Simulation summary

r2SCAN on HSE06 geometries run on monoclinic hafnium(IV) oxide [P2_1/c, #14], Ba(Hf)-Cu(i) complex, charge 0, spin 1/2, about C1 symmetry, nucleus: O with 1 Cu at 1.93 Å and 3 Hf at 2.11 to 2.22 Å, 1.93 Å from the atom with the most spin finished: nuclear quadrupole coupling constant of ¹⁷O = -3.39 MHz, N↑ − N↓ in the atom's Voronoi cell = 0.106 electrons
r2SCAN on HSE06 geometries run on ordered Hf0.5Zr0.5O2 [Pc, #7], La(Zr)-Sr(Hf) complex, polar orthorhombic phase, Hf and Zr in alternate (001) planes, charge 0, spin 1/2, about C1 symmetry, nucleus: O with 2 Zr at 2.06 to 2.13 Å and 1 Hf at 2.15 Å, 2.75 Å from the atom with the most spin (remark: the defect's images may have set the spin's place) finished: nuclear quadrupole coupling constant of ¹⁷O = 0.98 MHz, N↑ − N↓ in the atom's Voronoi cell = 0.034 electrons